Calculated properties

RPBE run on 104° asymmetric (2 3̄ 5)/(1̄ 0 1̄) grain boundary in NiSi (structure type MnP) decorated with O interstitials, site ranked 111 of 156 from the most stable by a learned potential, 0.79 solute atoms per nm² (remark: not checked against measurements; may depend on the cell's size) finished: E_seg (vs. most stable site in bulk NiSi, negative = bound) = -0.19 eV